Computed values

LDA predicts that Al4BP5 (R3m) has a calculated E_g (direct) of 1.151 eV. HSE06+D3(BJ) gives Lu2SeO5 (Aem2) a calculated E_g (direct) of 4.702 eV. r2SCAN0 gives C4H10N4O2 (P-1) (under 2 GPa) (remark: doubtful: the cell may not be fully relaxed) a calculated E_g (direct) of 7.494 eV. HSE06+D3(BJ) gives C9H5N (P-1) (under 2 GPa) a calculated E_g (direct) of 3.882 eV. LDA (VWN) gives Sr2PdH4 (I4/mmm) a calculated E_g (direct) of 1.220 eV. PBEsol gives CsZnP (P-6m2) a calculated E_g (direct) of 0.847 eV. r2SCAN+D3(BJ) gives C3H9IPb (P21/m) a calculated E_g (direct) of 3.645 eV. r2SCAN+D4 gives C12H12S4 (P21/c) (at 1 GPa) a calculated E_g (direct) of 1.482 eV. SCAN+rVV10 predicts that C10H12N2 (Cc) (under 1.5 GPa) has a calculated E_g (direct) of 3.013 eV. EV93 gives MgSr2O2I2 (C2/m) ((001) in-plane biaxial strain of +1%) a calculated E_g (direct) of 3.986 eV. M06-2X predicts that C4H12I4N2 (P-1) (at 3 GPa) has a calculated E_g (direct) of 5.040 eV. LAK gives SnCd3SeTe3 (Amm2) a calculated E_g (direct) of 1.298 eV.